| compound | symmetry | system | theory | remark | result | expt. |
|---|---|---|---|---|---|---|
| InSb₃Se₃Te₃ | Pm | 2D slab, 2L | PBE+D3(BJ) | doubtful | electron affinity 4.95 eV | - |
| chalcopyrite AlCuSe₂(110) | - | 7.9-Å-thick slab | MACE-MPA-0 (machine-learned potential) | - | surface energy 0.40 J/m2 | - |
| Al₂BaLaSi₂ | P6/mmm | neutral missing Si atom (v_Si), supercell size: 36 atoms, reference: pure elements | SevenNet-0 (machine-learned potential) | - | formation energy 0.17 eV | - |
| InGaAl2O6 | Cm | - | LDA | - | volume 10.6 Å³/atom | - |
| marcasite FeTe₂(001) | Pnnm | 3.8-Å-thick slab | r²SCAN | doubtful | density of states within about 0.2 eV of the Fermi level 0.794 states/eV per atom | - |
| KS₂Ti(112̄0) | R3̄m | 5.5-Å-thick slab | GGA-PBE | - | largest spin moment on one atom 0.465 μB | - |
| ScInSiGeO7 | P1 | - | RPBE | doubtful: it includes the strain energy of another functional's geometry | formation energy -2.18 eV/atom | - |
| SnSi2Ge3 | Imm2 | (010) surface, 6.1 Å film, hydrogen-capped | SevenNet-l3i5 (machine-learned potential) | - | surface energy relative to the bulk and H2 molecules 0.300 J/m² | - |
| AuNiSn₂ | P3̄m1 | - | GGA-PBEsol | - | density of states within about 0.2 eV of the Fermi level 0.490 states/eV per atom; mean Fermi velocity 6.938 10⁵ m/s | - |
| AgCuZr₄(100) | C2/m | 17.1-Å-thick slab | LDA | - | density of states within about 0.2 eV of the Fermi level 1.067 states/eV per atom | - |
| ILiO₃ | P3 | neutral F interstitial (Fᵢ), supercell of 30 atoms | r²SCAN | - | largest shift of a host atom 1.567 Å | - |
| GaP | - | (110)-cut slab, thickness: approx. 8 Å | GGA-PBEsol | - | ionization energy 5.36 eV | - |
| FeCo2Ni | Pmm2 | - | GGA-PBEsol | - | density of states within about 0.4 eV of the Fermi level 1.097 states/eV per atom; spin polarisation near the Fermi level -40.67 %; largest spin moment on one atom 2.417 μB | - |
| In₂N₅Sc₂Y(110) | I4mm | 9.4-Å-thick slab | GGA-PBE | - | surface energy 0.81 J/m2 | - |
| Ga₄S₅Se₂TeTl₄ | Pm | - | GGA-PBEsol | - | formation energy -0.54 eV/atom | - |
| Na4Cl3Br | Immm | Se substituting for Cl (site 1 of 2), under -0.75% of biaxial strain in the (100) plane, 16.7% Se | r²SCAN+rVV10 | - | net spin moment of the cell 1 μB; largest spin moment on one atom 0.495 μB | - |
| theta-Al₂O₃ | - | - | LDA | doubtful: it includes the strain energy of another functional's geometry | formation energy -3.40 eV/atom | Al2O3 (α, R-3c): formation enthalpy -1675.7 kJ/mol |
| Si(111) | - | film thickness: 9.5 Å, termination: H | r²SCAN | - | calculated smallest direct gap 2.099 eV | bulk Si (Fd-3m): smallest direct gap 3.37 eV (298 K) |
| Pb2SSe | Pmn21 | (100) surface, 4.3 Å film | GGA-PBEsol | - | mean distance to the nearest neighbour 2.753 Å; distance between the film's outermost nuclei 2.158 Å; shortest distance between two atoms 2.704 Å | - |
| CdHfO₃ | R3c | - | GGA-PBE | doubtful: it includes the strain energy of another functional's geometry | formation energy -2.56 eV/atom | - |
| CNTaTi | R3m | neutral missing Ti atom (v_Ti), supercell of 28 atoms | GGA-PBEsol | - | density of states within about 0.4 eV of the Fermi level 0.266 states/eV per atom | - |
| Al₃NP₂(112̄0) | P3m1 | 5.4-Å-thick slab | GGA-PBEsol | - | surface energy 0.80 J/m2 | - |
| ordered Sn₀.₂₅Ge₀.₁₂₅Si₀.₆₂₅ | Cm | - | HSE06@PBE | doubtful: the step to a band edge, which was taken from another method's bands, may not hold here | calculated gap between filled and empty levels 0.000 eV | - |
| N₂ScY(110) | P4/mmm | 11.8-Å-thick slab | HSE06 | - | ionization energy 3.77 eV | - |
| CeCu₂Ge₂ | I4/mmm | Sb incorporated on the Ge sublattice (Sb_Ge), 1 out of 10 | GGA-PBE | - | lattice constant a 4.189 Å; lattice constant c 10.34 Å; mean distance from the doped site to its 5 nearest neighbours 2.647 Å; change in volume per atom 2.427 % | - |
| Si4C | R3m | (11-20) surface, 7.0 Å film | GGA-PBEsol | - | surface energy 0.98 J/m2 | - |
| HfTiSi2C4 | P3m1 | - | MACE-MPA-0+D3(BJ) (machine-learned potential) | - | volume 12.3 Å³/atom | - |
| ClKO₃ phase II | - | neutral missing O atom (v_O), supercell of 45 atoms | r²SCAN | - | mean outward shift of the defect site's first shell of neighbours -0.161 Å; largest shift of a host atom 0.247 Å | - |
| AlAsGa₃P₂Sb | Aem2 | Si incorporated on the Al sublattice (Si_Al), 1 out of 4 | LDA | doubtful: it includes the strain energy of another functional's geometry | substitution energy 1.64 eV | - |
| ordered CdSe₀.₇₅S₀.₂₅ | P4̄3m | - | GGA-PBE | - | calculated widest gap near the Fermi level 0.566 eV; calculated gap between filled and empty levels 0.566 eV | - |
| Ba₄Hf₂OS₁₁Zr₂ | I4/mmm | - | SevenNet-0 (machine-learned potential) | - | bulk modulus 75 GPa | - |
| CrNaSe₂(112̄0) | R3̄m | 5.6-Å-thick slab | r²SCAN | - | work function 4.35 eV | - |